r²SCAN gives Au5ZnIn (space group Cmcm) a volume per atom of 18 Å³ per atom.